First-principles data

* bare Cu(111), Br atom (bonded to 3 Cu of the surface; one of 2 alike) of reacted Br2 (split into 2 × Br (on Cu)), coverage 1.14 per nm²: PBEsol ΔSCF on r2SCAN+rVV10 geometries (remark: not checked against measurements; other products may be lower) Br 3d5/2 binding energy shift relative to Br bonded to Br in gas-phase Br2, after adding the work function of the adsorbate-free surface -3.76 eV